Simulation summary

HSE12s gives NbTaGe (I4/mmm) a bulk elastic modulus of 193 GPa.

DFT (r2SCAN) predicts that Ga2Al4Sb3As3 (P3m1) has a bulk elastic modulus of 63 GPa.